Simulation summary

BiSbSTe₂ (R3m), biaxial ε∥ = -2.4%, (0001) plane by DFT-LDA → calculated band gap 0.5 eV